formula  space group  case  functional  remark  result
TiCu3  Pm-3m  -  PET-OMat-S (machine-learned potential)  -  highest phonon frequency at q = 0 for the cell used in the calculation 231.3 cm⁻¹
MgIn2SeSTe2  P1  -  MACE-MPA-0 (machine-learned potential)  -  K_0 27 GPa
LaLiS2  R-3m, #166  -  DFT-PBEsol  -  elastic stiffness constant C13 27.41 GPa; elastic stiffness constant C33 54.83 GPa; elastic stiffness constant C44 19.44 GPa; ν_H 0.285; polycrystalline longitudinal sound velocity 4.408 km/s; transverse acoustic velocity v_T in polycrystalline form 2.417 km/s
Th4N4ClF3  Cm  -  DFT-r2SCAN  doubtful  electron effective mass 0.73 m_e
CdCuAgGeSe4  I-4, #82  -  DFT-r2SCAN  -  average volume per atom 24.7 Å^3/atom
PtAgIrNb  Pmmm, #47  -  vdW-DF3-opt2  -  formation enthalpy -0.15 eV per atom
MgSrSi  P42/mmc, #131  -  SevenNet-0 (machine-learned potential)  -  wavenumber of the lowest-lying optical phonon at the Brillouin zone centre (negative if imaginary) 71.10 cm⁻¹
CuNiY2  Amm2, #38  -  DFT-PBEsol  -  average volume per atom 20.0 Å^3/atom
LuBrI2  P21/m, #11  -  DFT-HSE06  -  electron effective mass 0.81 m_e
InGa5Al2P8  R3m  on the lattice of InGa5Al2As8  DFT-HSE06  -  calculated lowest direct bandgap 1.478 eV
Zn4Hg3CdS8  P3m1, #156  -  Stillinger-Weber (force field)  without LO-TO splitting  maximum zone-center phonon frequency (no LO-TO splitting) 451 cm⁻¹
NiAl4Ge  P4/mmm  -  PET-OMat-S (machine-learned potential)  without LO-TO splitting  maximum zone-center phonon frequency (no LO-TO splitting) 344 cm⁻¹